DFT results

platinum(II) bromide (PtBr₂) (space group Pnnm, no. 58); r2SCAN+D4; CBM effective mass 0.68 m_e
LiZn₂GaO₄ (space group I4̄2m, no. 121); DFT (r2SCAN); CBM effective mass 0.31 m_e
Cd₆PdO₈ (space group Fm3̄m, no. 225); DFT (r2SCAN); CBM effective mass 0.23 m_e
Bi₂CdS₄ (space group C2/m, no. 12); r2SCAN+D4; CBM effective mass 0.32 m_e
inverse spinel nickel aluminate (space group Imma, no. 74); r2SCAN+U; CBM effective mass 4.99 m_e
scandium oxyiodide (ScOI) (space group Pmmn, no. 59); DFT (r2SCAN); CBM effective mass 1.46 m_e
BaAg₂Se₂ (space group P3̄m1, no. 164); r2SCAN+rVV10; CBM effective mass 0.16 m_e
AgHg2SbI2 (space group I-42d); DFT (r2SCAN); CBM effective mass 0.12 m_e
GaAsBr (space group P3̄m1, no. 164); r2SCAN+rVV10; CBM effective mass 0.17 m_e
kyanite-type Al₂GeO₅; DFT (r2SCAN); CBM effective mass 0.44 m_e
Li₄CuCl₅ (space group R3m, no. 160); r2SCAN+rVV10; CBM effective mass 0.55 m_e
SrBe₂N₂ (space group I4/mcm, no. 140); DFT (r2SCAN); CBM effective mass 0.42 m_e